DFT results

[r2SCAN molecular dynamics] GaAs(110) with a single OH on each outermost Ga and a single H on each outermost As, recoil ejection of Ga(OH) from the surface, one run with Ga(OH) recoiling as a unit at an initial 6.641 eV along the outward normal, bound to the surface by 3 Ga–As bonds, its Ga starting 1.94 Å below the uppermost atom, 1.35 nm² supercell at 0 K (remark: may be off, as the trajectory didn't conserve energy well): outward normal displacement Δz of Ga(OH) at 167.8 fs = 3.50 Å, outward normal displacement Δz of Ga(OH) at 232.3 fs = 4.00 Å